C8H22Al2F2N2O8P2 (#2) by r2SCAN+rVV10 => mh* (14° from a) 8.4 m_0, hole mass mh at 9 degrees from [1−10] 38 m_0
CuZnO(AsO4) (#58) by r²SCAN => hole effective mass along the a axis 0.83 m_0, m*h,b 4.1 m_0, mh* (∥ c) 5.7 m_0
Li2CeMnCl8 (#10) by r2SCAN+U+rVV10 => m*h,b 3.3 m_0, mh* (3° from a*) 9.2 m_0, hole effective mass at 3° from the c axis 32 m_0
MgTeO4 (Pbcn) by r²SCAN => mh* (∥ c) 4.1 m_0, hole effective mass along the a axis 4.3 m_0, m*h,b 14 m_0
Gd6PoO12 (R-3) by r²SCAN => in-plane (ab) hole effective mass 4.2 m_0, mh* (∥ c) 12 m_0
NaFe(AsO4)F (C2/c) by r2SCAN+U => mh* (8° from a*) 1.8 m_0, m*h,b 4.0 m_0, hole effective mass at 8° from the c axis 5.9 m_0
CaSc2PaS6 (#146) by r²SCAN => mh* (∥ c) 47 m_0
CeCl6F2 (#2) by r2SCAN+rVV10 => mh* (4° from a) 2.0 m_0, hole mass mh at 2° off the b-axis 16 m_0